Computed values

Formula  Symmetry  Case  Method  Remark  Result
interstitial nitrogen impurity at a Σ5 [001](210) symmetric tilt boundary in RuAl (CsCl structure)  -  GB solute coverage = 2.51 atoms nm⁻²  LAK + Landauer transport  the same calculation in r2SCAN missed its lab check on pure metals' clean boundaries; may not be converged  change in specific resistance relative to the clean grain boundary 0.7 fΩ m²; resistance-area product 2.65 fΩ m²; average probability of electron reflection 77.9 %; Landauer G/A 0.2938 ×10¹⁵ S/m²
chd adsorbed on Mo(110) precovered with 10.7 H per nm²  -  1.12 nm² cell, chd: 1,3-cyclohexadiene  RPBE//rev-vdW-DF2  the same calculation in rev-vdW-DF2 missed its lab check on clean surfaces  chemisorption or physisorption energy (negative if bound) -0.56 eV; ΔΔE_ads vs. clean surface (positive = weaker binding) 0.44 eV
Al,Sc-codoped t-Hf₀.₅Zr₀.₅O₂ (P42/nmc) with 3.12% Al and 3.12% Sc on the cation sublattice and 1.56% of O sites vacant for charge compensation  -  fully relaxed, single Hf₁₅Zr₁₅AlScO₆₃ SQS  r2SCAN+rVV10  the tetragonal cell is distorted, and is tetragonal only on average  cell volume per cation 33.17 Å3
the reaction cyclo[CH(SiH3)CHCHCHCH]* → (Cp)* + SiH3* on Si-terminated C54-TiSi2(111)  -  -  harmonic transition-state theory on r2SCAN+rVV10//rev-vdW-DF2  the same calculation in rev-vdW-DF2 missed its lab check on barriers  log10 of the forward rate constant in s⁻¹ at 200 °C 7.9; log10 of the forward rate constant in s⁻¹ at 300 °C 8.7; log10 of the forward rate constant in s⁻¹ at 400 °C 9.2; log10 of the reactive sticking coefficient at 300 °C -2.7
gaseous SiCl4  -  -  PBE0-D3(BJ)  -  permanent dipole moment 0.00 D; orbital energy of the HOMO -9.56 eV; calculated HOMO–LUMO gap 8.68 eV; zero point energy 19.2 kJ/mol; S° at T = 298 K 332 J/(mol K); harmonic wavenumber of the strongest infrared band 619 1/cm
unsupported (111) nanosheet of 5 cation layers taken from the cubic P4̄3m polymorph of ZrO₂  -  at -3% biaxial strain, bare, held to its symmetry  PBEsol on r2SCAN+rVV10 geometries  not checked against measurements; keeps its phase only while its symmetry is held  surface energy σ (mean of both faces, relative to the equally strained crystal) 0.89 J m-2; E − E_bulk(monoclinic P21/c, unstrained) 374.3 meV per cation; vacuum level of the positively polarized surface relative to the negatively polarized surface -0.46 eV
gas-phase reaction SiF2(OH)2 → SiF2(OH) + OH  -  -  a collision-limit estimate on ωB97M(2)//PBE0-D3(BJ)  not checked against measurements  log10 of the upper-bound first-order rate constant (s⁻¹) in the high-pressure limit at 200 °C -45.3; log10 of the upper-bound first-order rate constant (s⁻¹) in the high-pressure limit at 300 °C -34.3; log10 of the upper-bound first-order rate constant (s⁻¹) in the high-pressure limit at 400 °C -26.5
amorphous TiO2 with 4.1 OH per nm²  -  bis(ethylcyclopentadienyl)ruthenium adsorbed on a full inhibitor layer of bis(dimethylamino)dimethylsilane (bound by SiMe2(NMe2)2 + H* → SiC4H12N* + C2H7N; 2.0 per nm²), less one molecule per cell,, 1.46 nm² cell  r2SCAN+rVV10  not checked against measurements; one patch of a glass that a learned potential made  molecular ΔE_ads (negative for binding) -1.01 eV
oxygen vacancy near the a-Al₂O₃/a-InGaZn₄O₇ interface  -  5.2 Å deep in the a-Al₂O₃ layer measured from interface 1, bonded to 3 Al  TASK  one site in one model; one charge is only metastable; a nearby site is lower; a lower state of another sort isn't counted; includes a wider rearrangement of the stack; not converged with the cell's size; a lower structure may be missing; the same calculation in HSE06 missed its lab check  (+2/0) charge transition level above the a-InGaZn₄O₇ VBM 3.15 eV
copper  #225  substitutional La on the Cu site at the (111) intrinsic stacking fault  DFT (r2SCAN)  not checked against measurements  E_seg at the site nearest the fault plane, negative for binding -0.131 eV
amorphous InGaZnO₄ surface with an OH density of 6.9 nm⁻²  -  reaction [C4H9S]* + Ru(tmm)(CO)3 → [C4H9S]Ru(tmm)(CO)2* + CO (Ru(tmm)(CO)3 = tricarbonyl(trimethylenemethane)ruthenium) at a full inhibitor layer of butanethiol (bound by BuSH + OH* → C4H9S* + H2O; 5.2 per nm²), simulation cell cross-section 1.16 nm²  r2SCAN+rVV10  not checked against measurements; one patch of a glass that a learned potential made; the slab has a lower form  E(adsorbed products) − E(separated reactants) 2.35 eV; energy of the separated products relative to the separated reactants 2.07 eV
initially bare InP(110), after adsorbing 4.1 F per nm²  -  reaction 1/2 F2(g) → F(surface), 1.47 nm² cell  RPBE//r2SCAN+rVV10  r2SCAN+rVV10 missed its lab check on metals; a rebuilt layer, which a real surface needn't reach  integral reaction energy at this coverage, averaged from zero coverage -3.03 eV; mean ΔE_rxn from 2.7 nm⁻² up to this coverage -2.83 eV